## CaAu2Sn2 (space group I4/mmm)
r²SCAN results
remark: without LO-TO splitting
top zone-centre optical mode: 190 cm-1

## HfZrRu₂Sb₂ (space group P4̄m2, tetragonal)
PET-OMAD-S (machine-learned potential) results
remark: without LO-TO splitting
top zone-centre optical mode: 186 cm-1